Calculated properties

Calculations on neutral V_Zn in BiZnK in P4/nmm (24-atom supercell, elemental reference states) with DFT-r2SCAN (remark: doubtful) yield a formation energy E_f of 0.69 eV. With DFT-PBE, we obtain for neutral Al_Sb in AlIn2SbAs2 in I-4m2 (biaxial ε∥ = -3%, (001) plane in the ordered lattice's basis, cell size 30 atoms, μi at pure-element values) (remark: doubtful) a formation energy E_f of 1.11 eV.